Simulation summary

| crystal | system | theory | remark | ground-state QTAIM charge of O [e] |
|---|---|---|---|---|
| amorphous SiO2 with a surface OH density of 4.1 nm⁻² | O atom (bonded to O and Si of the surface) of adsorbed atomic O, 0.69 nm⁻² coverage | r2SCAN on r2SCAN+rVV10 geometries | one small patch, and a learned potential made the glass; the surface is metastable, as it has a lower form; a bond of the surface opens | -0.81 |